Formula & Symmetry & Case & Functional & Result \\
\hline
ordered Hf$_{0.6}$Ti$_{0.4}$N & C2/m, monoclinic & -0.75% biaxial strain in the (100) plane & DFT (PBE) & lattice parameter a 10.46 Å; unit-cell edge length b 3.126 Å; c-axis length 7.639 Å; density 10.69 g/cm^3; nearest-neighbor distance averaged over all atoms 2.178 Å; shortest center-to-vertex distance in the Hf coordination polyhedron 2.195 Å \\
fcc elemental tin & - & +1.2% uniaxial strain along [111] & DFT (PBEsol) & N(E) within ~0.2 eV of E$_{F}$ 0.531 states/eV per atom; ⟨v$_{F}$⟩ 15.02 10⁵ m/s \\